Calculated properties

[DFT-LDA] Co3NiSi4 [R3]: electronic density of states near the Fermi level (within about 0.4 eV) = 0.336 states/eV per atom
[DFT (PBE)] CoNiSi4 [I41/amd]: electronic density of states near the Fermi level (within about 0.4 eV) = 0.203 states/eV per atom
[DFT (PBEsol)] RuCuAl2 [P4/mmm]: electronic density of states near the Fermi level (within about 0.4 eV) = 0.381 states/eV per atom
[RPBE] tantalum tungsten silicide (Ta3WSi2) [C2] (remark: doubtful: the average over energy may be far from the value at the Fermi level itself, and can even change the other way): electronic density of states near the Fermi level (within about 0.4 eV) = 0.631 states/eV per atom